Computed values

According to DFT (r2SCAN), tetragonal Ag1 Au1 Mg2 [#123] has a main component V_zz of the EFG tensor at Au of 4.72 ×10²¹ V/m², a quadrupole asymmetry parameter for gold of 0.00, a magnitude of the Au quadrupole coupling constant of 62.4 MHz and a highest Au NQR frequency of 31.2 MHz.